Computed values

compound, space group, case, method, enthalpy of formation [eV/atom]
Ag2Cd intermetallic, "Cmcm, no. 63", without spin polarization, r²SCAN+rVV10, -0.06
Mn2NF, "I4_1/amd, no. 141", -, DFT-r2SCAN, -1.30